First-principles data

rev-vdW-DF2 gives CFC(O)O adsorbed on the Ru (0001) facet a net Bader charge on the adsorbate of -0.99 e, a work function change on adsorption (one adsorbate per 1.02 nm²) of 1.03 eV and a highest harmonic wavenumber of the adsorbate of 1678 cm-1.